compound  symmetry  method  remark  energy of mixing from Ca2RhPdZn and Ca2RhNiZn in the Imm2 structure [meV/atom]
monoclinic Ca₄Rh₂NiPdZn₂  Cm  AM05  doubtful: it includes the strain energy of another functional's geometry  3.464